## AcSBr (space group P4/nmm, #129), -1.2% uniaxial strain parallel to [001]
PBEsol results
calculated band gap: 3.05 eV